Formula; Space group; Case; Theory; Remark; Result
SiO2(101) (α-cristobalite, 4.9 single silanols/nm²); -; "reaction O-ZnMe* + NH3 → O-Zn(NH2)* + CH4 (co-reactant's ligand exchange; following O-H* + ZnMe2 → O-ZnMe* + CH4; the grafted Zn is bonded to one O of the surface), 1.63 nm² cell"; transition-state theory on HSE06-D3(BJ)//r2SCAN+rVV10 with a ωB97M-V cluster correction; r2SCAN+rVV10 missed its lab check on barriers; "log10 of the gas-surface reaction rate per available site (s⁻¹) at a reactant partial pressure of 1 Torr and 200 °C -0.7; log10 of the gas-surface reaction rate per available site (s⁻¹) at a reactant partial pressure of 1 Torr and 300 °C -0.3; log10 of the gas-surface reaction rate per available site (s⁻¹) at a reactant partial pressure of 1 Torr and 400 °C 0.1; log10 of the rate constant (s⁻¹) for reaction from the adsorbed state at 100 °C -2.4; log10 of the rate constant (s⁻¹) for reaction from the adsorbed state at 200 °C 0.7; log10 of the rate constant (s⁻¹) for reaction from the adsorbed state at 300 °C 2.6"
bare Ir(111); -; "band of the bend of CH bonded to two C, Ir and Pt (mixed with the C-C stretch of CH bonded to two C, Ir and Pt; C-C stretch of C bonded to three C and Pt; the highest in wavenumber of 5 such; one mode per cell) at the reacting site after the step Pt(MeCp)Me3 → C9H15Pt* + H* (Pt(MeCp)Me3 dissociates at a C-H bond of the ring's methyl), 1.0 nm² cell"; DFT (PBEsol); "such values missed their lab check in r2SCAN+rVV10; the product may have lower forms"; harmonic vibrational wavenumber ν̃ 1272 cm-1
originally bare wurtzite ZnO(10-10) on which O has been replaced by 2 F at 0.7 per nm²; -; recoil ejection of Zn from the surface, kick along the outward normal to the Zn atom, which has 2 Zn-O and 2 Zn-F bonds to the surface and lies 1.36 Å below the highest atom, 1.34 nm² cell at 0 K; r2SCAN molecular dynamics; "not checked against measurements; may be off, as the trajectory didn't conserve energy well; it passes close to another atom; from the kinematics of one elastic head-on hit from behind, so not a sputtering threshold"; "lowest helium ion kinetic energy that can impart the threshold recoil 41.3 eV; lowest neon ion kinetic energy that can impart the threshold recoil 12.5 eV; lowest argon ion kinetic energy that can impart the threshold recoil 9.54 eV; lowest krypton ion kinetic energy that can impart the threshold recoil 9.12 eV; lowest xenon ion kinetic energy that can impart the threshold recoil 10.1 eV; knock-on threshold (incident electron energy) 220 keV"
Rh(hfac)(CO)2 adsorbed on Rh(111) precovered with 5.7 NH per nm²; -; 1.57 nm² cell, hfac: hexafluoroacetylacetonate; r2SCAN+rVV10//rev-vdW-DF2; "the same calculation in rev-vdW-DF2 missed its lab check on clean surfaces; the slab's lower magnetic state isn't used"; "ΔE_ads (negative for stable adsorption) -3.36 eV; change in adsorbate binding energy from the clean surface (positive = weakened, negative = strengthened) 0.90 eV"
zircon (ZrSiO4); -; O vacancy next to Al incorporated on the Si sublattice, charge 0, spin 1/2, about Cs symmetry, nucleus: Al with 3 O at 1.71 to 1.72 Å, part of the defect and with the most spin; HSE06 hybrid DFT; the isotropic part lacks core polarization; "smallest-magnitude principal component of A(²⁷Al) 263 MHz; intermediate-magnitude principal component of A(²⁷Al) 264 MHz; aluminum-27 A-tensor principal value with the largest magnitude 339 MHz"
IrAl; Pm-3m; Au migration by the vacancy mechanism, on Al's site, paired with a vacancy of Al; r2SCAN meta-GGA; -; "Bader charge of Au in the lowest-energy configuration -0.36 e; Au magnetic moment in the lowest-energy configuration 0 μ_B; relaxation volume in the lowest-energy state -1.0 Å³; minimum Au-Ir distance in the ground state 2.69 angstrom; minimum Au-Al distance in the ground state 2.94 angstrom"
baddeleyite-type HfO2; -; Si incorporated on the Hf sublattice next to Nb incorporated on the Hf sublattice, net spin 2 μB at charge -1 and 1 μB at charge -2, in a metastable form at charge -2; HSE06 hybrid DFT; such energies were too low in their lab check; vertical optical transition energy for electron ionization at q = -2 1.17 eV
Ge dangling bond bonded to two Si atoms and one Ge atom near the interface between SiO2 and fully relaxed Si0.75Ge0.25(001); -; 1.4 Å into the Si0.75Ge0.25 from interface 1, total charge +1, reaction: Ge-H + H on an anion → bare Ge + H2; HISS; "one path at one site in one model; the same calculation in HSE06 missed its lab check"; "E_TS relative to isolated DB⁰ + H2(g) + h⁺ at the Si0.75Ge0.25 VBM 0.25 eV; E_final − [E(isolated DB⁰) + E(H2, gas) + E(h⁺ at Si0.75Ge0.25 VBM)] -0.12 eV"
a single Co adatom on TiN(111), with a full layer of NH in the places of the next N; -; -; rev-vdW-DF2; "the same calculation in r2SCAN+rVV10 missed its lab check on metal adatoms; the adatom is metastable, as it's lower once it enters or rearranges the surface; it has partly or wholly broken a bond of the surface; an idealized termination"; adatom binding energy relative to the free atom (negative = bound) -3.248 eV
In-Ga-O in the amorphous phase (In:Ga at. ratio 1:1); -; "O atom (bonded to 2 In and 1 Ga; 2.52 Å from the defect) at an O vacancy holding one H (charge -1; as H on metal; the missing O was bonded to 1 In and 2 Ga; nearest metals Ga at 1.6 Å, Ga at 1.6 Å, In at 2.3 Å, In at 3.4 Å and Ga at 3.6 Å)"; r2SCAN meta-GGA; "such values missed their lab check; a learned potential made the glass; metals trap two of the electrons, and in HSE06 such forms are almost never as stable as charge +1"; "¹⁷O quadrupole coupling C_Q (eQV_zz/h) 5.57 MHz; asymmetry η_Q of the quadrupole coupling tensor 0.30"
wurtzite AlN with Y on 33.3% of the cation sites; -; (0001) film at 0% biaxial strain, one quasi-random Al32Y16N48 cell, uniform polarization reversal through the layered hexagonal structure; r2SCAN+rVV10; "this method missed its lab check; real films switch at far lower fields"; "intrinsic coercive field from the maximum slope of the switching path, forward 30.3 MV/cm; intrinsic coercive field from the maximum slope of the switching path, backward 30.7 MV/cm"
Ruddlesden-Popper phase Sr5Ti4O13 with 1 Zr substituted for Ti in a cell of 2 formula units; -; stress-free, space group C2; r2SCAN+rVV10; not checked against measurements; "CN_eff(Ti) 6; Δr_max(Ti) from the ideal site 0.13 angstrom; mean zirconium–ligand distance 2.066 angstrom; minimum Zr bond distance d_min 2.063 angstrom; CN_eff(Zr) 6; Δr_max(Zr) from the ideal site 0.01 angstrom"